First-principles data

At the r²SCAN+rVV10 level, an N atom (bonded to 2 C and Mo, and to Si of the surface) of intact adsorbed Mo(NtBu)2(NMe2)2 on amorphous SiO2 with 4.1 F atoms/nm² (coverage 0.69 per nm²) (remark: one small patch, and a learned potential made the glass; the surface is metastable, as it has a lower form) shows a length of the N–C bond of 1.48 angstrom, a length of the N–Mo bond of 2.22 angstrom, an adsorbate–substrate bond distance d(N–Si) of 1.93 angstrom and a z coordinate relative to the highest non-hydrogen atom of the slab without adsorbate of 1.0 angstrom.